First-principles data

TaReO6 (Cmme), (001) surface
functional: r²SCAN
valence band maximum below the vacuum level: 7.08 eV

orthorhombic Mg₃SeS₂(130) surface (#71)
functional: r²SCAN+rVV10
valence band maximum below the vacuum level: 5.67 eV

CuInTe2 (I-42d), (110) surface
functional: r²SCAN
valence band maximum below the vacuum level: 4.83 eV

orthorhombic Ga₂AlN₃(100) surface (#36)
functional: r²SCAN+rVV10
valence band maximum below the vacuum level: 6.19 eV

monoclinic B₆AsP₅(10-2) surface (#5)
functional: r²SCAN
valence band maximum below the vacuum level: 5.68 eV

orthorhombic dimanganese trioxide (Mn₂O₃) (#60), (310) face
functional: r²SCAN
valence band maximum below the vacuum level: 5.14 eV

monoclinic La₃CuO₆(110) surface (#10)
functional: r²SCAN+U
valence band maximum below the vacuum level: 5.40 eV

orthorhombic K₂Pt₂V₂OS₇(100) surface (#31)
functional: r²SCAN+rVV10
valence band maximum below the vacuum level: 4.74 eV

rhombohedral Sr₆MgTh₆F₃₀(3-1-21) surface (#148)
functional: r²SCAN+rVV10
valence band maximum below the vacuum level: 2.65 eV

CuZr2O5 (P21/c), (100) surface
functional: r²SCAN+U+rVV10
valence band maximum below the vacuum level: 5.65 eV

orthorhombic GaAlN₂(120) surface (#33)
functional: r²SCAN
valence band maximum below the vacuum level: 5.82 eV

monoclinic TCP (Ca₃(PO₄)₂) (#14), (111) face
functional: r²SCAN
valence band maximum below the vacuum level: 5.12 eV

monoclinic TiSi₂O₆(001) surface (#5)
functional: r²SCAN
valence band maximum below the vacuum level: 8.52 eV

monoclinic AlMo₃Si₂ON₈H₃(010) surface (#8)
functional: r²SCAN+D4
valence band maximum below the vacuum level: 4.97 eV

cubic Ca₄Bi₂Se(310) surface (#227)
functional: r²SCAN
valence band maximum below the vacuum level: 3.37 eV

rhombohedral Mg₂AuO₂Cl(0001) surface (#166)
functional: r²SCAN
valence band maximum below the vacuum level: 6.34 eV

half-Heusler LiMgSb(110) surface (#216)
functional: r²SCAN+rVV10
valence band maximum below the vacuum level: 5.34 eV

trigonal Dy₂O₂(O₂) (#164), (01-11) face
functional: r²SCAN
remark: 4f levels left out
valence band maximum below the vacuum level: 5.41 eV

Rb3PbLa4Ta5O21 (P21/m), (100) surface
functional: r²SCAN
valence band maximum below the vacuum level: 4.43 eV

orthorhombic strontium zincate (SrZnO₂) (#62), (101) face
functional: r²SCAN+rVV10
valence band maximum below the vacuum level: 4.27 eV

tetragonal caesium azide(112) surface
functional: r²SCAN+rVV10
valence band maximum below the vacuum level: 4.61 eV

cubic BaHgTe₂(100) surface (#205)
functional: r²SCAN+rVV10
valence band maximum below the vacuum level: 5.55 eV

löllingite (iron diarsenide), (010) face, no spin
functional: r²SCAN
valence band maximum below the vacuum level: 5.16 eV

orthorhombic BeZnGa₂As₂Te₂(110) surface (#17)
functional: r²SCAN
valence band maximum below the vacuum level: 5.27 eV

orthorhombic Al₂SbAs(110) surface (#31)
functional: r²SCAN
valence band maximum below the vacuum level: 5.31 eV

Tl4TiO4 (I-4), (110) surface
functional: r²SCAN+rVV10
valence band maximum below the vacuum level: 5.15 eV

orthorhombic PrWN₃(120) surface (#62)
functional: r²SCAN
remark: 4f levels left out
valence band maximum below the vacuum level: 5.73 eV

triclinic Bi₃SbO₈(110) surface (#2)
functional: r²SCAN
valence band maximum below the vacuum level: 5.12 eV

Lu2Cu2O5 (Pna21), (110) surface
functional: r²SCAN+U+rVV10
valence band maximum below the vacuum level: 4.72 eV

rhombohedral RbLaO₂(10-14) surface (#166)
functional: r²SCAN
valence band maximum below the vacuum level: 3.50 eV

monoclinic GeNbO₃F(100) surface (#14)
functional: r²SCAN+rVV10
valence band maximum below the vacuum level: 6.97 eV

Hf2N2Te (Immm), (001) surface
functional: r²SCAN
valence band maximum below the vacuum level: 5.66 eV